Computed values

* OH/H-terminated Si(100)-(2×1), one OH and one H per dimer, with the OH groups all on one side of the row, etch step (*Si)2(*SiH)Si(OH) + HF(g) → (*Si)2(*SiH)SiF + H2O(g) (HF replacing OH), 1.18 nm² cell: ωB97M-V//r2SCAN+rVV10 (remark: not checked against measurements) binding energy of the reactant on the surface before reaction (negative if bound) -0.66 eV, reaction energy ΔE = E(separated products) − E(separated reactants) -0.33 eV, reaction energy before product desorption, relative to the separated reactants -0.76 eV, desorption energy of the volatile product 0.43 eV
* α-quartz SiO2(10-10) with 7.6 vicinal silanols per nm², reaction O-H* + SiMe3(NMe2) → O-SiMe3* + HNMe2 (first ligand exchange), 1.31 nm² cell: rev-vdW-DF2//r2SCAN+rVV10 (remark: not checked against measurements) pre-reaction adsorption energy, negative when bound -0.92 eV, reaction energy ΔE, separated reactants → separated products, at the most favorable site found -0.78 eV